HSE06 run on Ni₂GeO₄ (nickel germanate) in No. 141, Si_Ge center, 1 in 4 finished: calculated widest gap near the Fermi level = 4.016 eV, calculated gap between filled and empty levels = 4.016 eV, net spin moment of the cell = 16 μB, largest spin moment on one atom = 1.712 μB
HSE06 run on InP (indium(III) phosphide) in No. 136, (100) facet, 17.9 Å film finished: ionization energy = 5.71 eV; vs lab value: InP (F-43m): ionisation energy = 5.65 eV ((100) face, cleaned and annealed surface, UV photoemission)